Calculated properties

Q: What does LDA + Landauer transport give for Co substituting for Al at the Σ5 (210)[001] symmetric tilt grain boundary in CsCl-type NiAl (2.73 solute atoms per nm²) (remark: the same calculation in r2SCAN missed its lab check on pure metals' clean boundaries; what a magnetic solute adds depends strongly on the functional; the functionals differ on the solute's moment; may not be converged)?
A: The specific resistance of the spin-up channel is 1.91 fΩ m² and the AR_↓ is 2.05 fΩ m².

Task: estimate the LDA + Landauer transport result for the fcc Ir Σ7(321)[-111] symmetric tilt GB with Co solute (substitutional solute on the Ir site, 1.21 atoms nm⁻²) (remark: the same calculation in r2SCAN missed its lab check on pure metals' clean boundaries; what a magnetic solute adds depends strongly on the functional; may not be converged).
Answer: specific resistance of the spin-up channel 1.49 fΩ m² and AR_↓ 1.46 fΩ m²